DFT results

r²SCAN+rVV10 gives one N2 molecule in amorphous Al2O3 (at one cell's bottleneck, centred 1.65 Å from the nearest atom of the undisturbed glass, closest contact N to Al 1.89 Å) (remark: a learned potential made the glass; bonds of the glass change; for the intact gas, which may also react with the glass; the gas only turns or shifts at the saddle; the gas is partly an ion, which semilocal DFT favours; a lower path may be missing) a distance covered in the barrier-crossing hop of 0.0 Å, a maximum host-atom displacement between the endpoints of the migration step of 1.3 Å, a ΔE‡ for that one hop from the shallower to the deeper site (coarser settings) of 0.61 eV and a single-hop migration barrier from the deeper site (coarser settings) of 0.68 eV.
r²SCAN+rVV10 gives adsorbed H₂ on clean anatase-TiO₂(101) (adsorbed as the whole molecule, 0.86 per square nanometre) a shortest H(adsorbate)-Ti(surface) bond length of 2.49 Å and a maximum change in H–H bond length upon adsorption of 0.008 Å.